First-principles data

r2SCAN gives Ni2MoB4 (Immm) an average Bader charge of Mo of 1.11 e, an average Bader charge of Ni of 0.27 e and an average Bader charge of B of -0.41 e. r2SCAN+rVV10 predicts that Cs2GeS4 (C2/m) has an average Bader charge of Cs of 0.82 e, an average Bader charge of Ge of 1.39 e and an average Bader charge of S of -0.76 e. r2SCAN gives Sc2Ir (Pnma) an average Bader charge of Sc of 1.48 e and an average Bader charge of Ir of -2.96 e. r2SCAN+rVV10 predicts that C12H13NO3RuSi (P-1) has an average Bader charge of N of -1.30 e, an average Bader charge of H of 0.05 e, an average Bader charge of Ru of 0.90 e, an average Bader charge of Si of 2.93 e, an average Bader charge of C of 0.04 e and an average Bader charge of O of -1.22 e. r2SCAN+rVV10 gives Bi6AuPd3Sb2 (R-3) an average Bader charge of Pd of -0.52 e, an average Bader charge of Au of -0.71 e, an average Bader charge of Bi of 0.33 e and an average Bader charge of Sb of 0.15 e. r2SCAN gives Ga4Zn3AgBa2 (P-4m2) an average Bader charge of Ba of 1.23 e, an average Bader charge of Ag of -0.51 e, an average Bader charge of Zn of -0.25 e and an average Bader charge of Ga of -0.30 e. r2SCAN gives TaRh2Cu (P4/mmm) an average Bader charge of Ta of 1.52 e, an average Bader charge of Rh of -0.75 e and an average Bader charge of Cu of -0.03 e. r2SCAN gives Zn3CuLa2Ge4 (P-4m2) an average Bader charge of La of 1.53 e, an average Bader charge of Cu of -0.18 e, an average Bader charge of Zn of 0.04 e and an average Bader charge of Ge of -0.75 e. r2SCAN predicts that Zn2Ag8Ca (C2/m) has an average Bader charge of Ca of 1.36 e, an average Bader charge of Ag of -0.25 e and an average Bader charge of Zn of 0.30 e. r2SCAN+rVV10 gives PuAgBa3S6 (R-3c) an average Bader charge of Ag of 0.47 e, an average Bader charge of Ba of 1.49 e, an average Bader charge of Pu of 1.90 e and an average Bader charge of S of -1.14 e. r2SCAN+rVV10 gives C14H10Cl2N2O (P-1) an average Bader charge of C of 0.19 e, an average Bader charge of H of 0.16 e, an average Bader charge of O of -1.24 e, an average Bader charge of N of -1.30 e and an average Bader charge of Cl of -0.24 e. r2SCAN gives ZrTiC (C2/m) an average Bader charge of Zr of 1.18 e, an average Bader charge of Ti of 1.08 e and an average Bader charge of C of -2.26 e. r2SCAN+rVV10 gives Y5SbAs4 (I4/m) an average Bader charge of Y of 1.80 e, an average Bader charge of Sb of -1.70 e and an average Bader charge of As of -1.83 e. r2SCAN predicts that Zr5Sb3S (P63/mcm) has an average Bader charge of Zr of 1.25 e, an average Bader charge of Sb of -1.59 e and an average Bader charge of S of -1.50 e. r2SCAN+rVV10 gives Sr4InBi8 (Pmm2) an average Bader charge of Sr of 1.37 e, an average Bader charge of In of -0.14 e and an average Bader charge of Bi of -0.67 e. r2SCAN gives VBi3O7 (P-1) an average Bader charge of Bi of 1.98 e, an average Bader charge of V of 2.24 e and an average Bader charge of O of -1.17 e.